Calculated properties

wurtzite CdSe (space group P63mc), +0.75% biaxial strain in the (0001) plane by HSE06 -> calculated minimum direct band gap 1.630 eV [experiment: unstrained CdSe (α, P63mc): band gap = 1.74 eV (298 K)]
Al3GaBi4 (space group P-43m), +0.5% biaxial strain in the (001) plane by PBEsol -> theoretical density 6.386 g/cm3, average nearest-neighbor distance ⟨dNN⟩ 2.750 Å, distance from aluminum to the closest atom in its first coordination shell 2.752 Å, maximum distance from Al to its first-shell neighbors 2.753 Å, strain along the (001) plane normal -0.565 %
tetragonal Mg5S4Se (space group No. 139) by revTPSS -> hole conductivity effective mass (directional harmonic mean) 0.483 mₑ
CdBr2, atomically thin sheet, strained +0.75% along both in-plane axes by PBEsol -> softest optical mode frequency at q = 0 (negative if unstable) 74.86 cm^-1
monoclinic NbTaO5 (space group No. 12), uniaxial strain ∥ [010]: +2%, transverse dimensions constant by PBE -> average nearest-neighbor distance ⟨dNN⟩ 1.954 Å, distance from niobium to the closest atom in its first coordination shell 1.913 Å, maximum distance from Nb to its first-shell neighbors 2.237 Å
PdAuAg6In4 (space group Cm) by LDA -> ΔHf -0.1 eV/atom
hexagonal LiNaTe2 (space group No. 194), ε_biax = +1.5% in the (0001) plane by PBEsol -> lattice constant a 4.847 Å, lattice parameter c 11.06 Å, theoretical density 4.207 g/cm3, average nearest-neighbor distance ⟨dNN⟩ 3.002 Å, distance from lithium to the closest atom in its first coordination shell 3.096 Å, maximum distance from Li to its first-shell neighbors 3.096 Å
monoclinic AlGaSb2 (space group No. 12), ε_biax = -1% in the (001) plane by PBE -> average in-plane normal stress (+ tensile, − compressive) -1.172 GPa